bare Ta(110), surface Ta atom (bonded to 10 Ta, and to N of the adsorbate; level with the adsorbate-free surface's top heavy atom; one of 2 alike) beside the adsorbed product of the step NH3 → NH2* + H* (NH3 dissociates at a bond to H), coverage 0.81 per nm²; r2SCAN ΔSCF on r2SCAN+rVV10 geometries (remark: the product may have lower forms); Ta 4f7/2 BE (vs. E$_{F}$, one-point calibration to experiment): 22.08 eV; ΔE$_{B}$(Ta 4f7/2) relative to the substrate line: 0.51 eV; initial-state contribution to the Ta 4f7/2 core-level shift relative to the substrate peak: 0.63 eV; final-state (screening) contribution to the Ta 4f7/2 binding energy shift from the substrate line: -0.12 eV
bare θ-TaN(0001), ending in Ta, surface Ta atom (bonded to 3 N, and to N and Si of the adsorbate; 0.1 Å above the adsorbate-free surface's top heavy atom) beside reacted SiMe2(NMe2)2 (split into C4H12NSi (on Ta) and C2H6N (on Ta)), areal coverage of 1.12 per square nanometer; r2SCAN ΔSCF on r2SCAN+rVV10 geometries (remark: its lab check passed, but had no case like this; the surface is metastable, as it has a lower form; its calibration, in a metal, may not carry over; other products may be lower); Ta 4f7/2 BE (vs. E$_{F}$, one-point calibration to experiment): 22.82 eV